TS3 of Ga-P bond oxidation by aqueous H$_{2}$O$_{2}$ in the Ga(OH)$_{2}$(H$_{2}$O)-PH$_{2}$ model cluster of GaP, 3 further explicit waters, etchant at 1 mol/L, multistep oxidation; at this point: P-O forms, Ga-P breaks, O-O breaks and H transfer
functional: B3LYP-D4/C-PCM
d(Ga–P) for the bond to the leaving group: 2.884 Å
unsigned wavenumber of the imaginary mode: 554 1/cm